{"compound": "interstitial H in loosely packed, low-density amorphous InGaZnO4 (5.24 g/cm³)", "system": "model 1 (168 atoms/cell), Fermi level at EC, reservoir ½H2", "method": "r2SCAN", "remark": "a learned potential made the glass; not checked against measurements", "defect formation energy at the lowest-energy site, q = +1 [eV]": -1.09, "formation energy at the most stable site in charge state -1 (hydride only at charge -1) [eV]": 0.17, "minimum E_form over sites (q = -1, hydroxyl next to 2 trapped electrons) [eV]": -0.42}
{"compound": "hydroxylated α-quartz SiO2(0001) with 9.7 geminal silanols per nm²", "system": "etch step (*O)2SiF(OH) + HF(g) + H2O(g) → (*O)SiF2(OH) + *OH + H2O(g) (HF breaking the Si-O back bond, with H2O as the proton's relay), lateral cell area of 1.44 nm²", "method": "HSE06-D3(BJ)//r2SCAN+rVV10", "remark": "r2SCAN+rVV10 missed its lab check on barriers; a higher saddle may lie on the way; the saddle covers only a later part of the step; the saddle covers only part of the step", "reverse barrier from the adsorbed products [eV]": 0.66}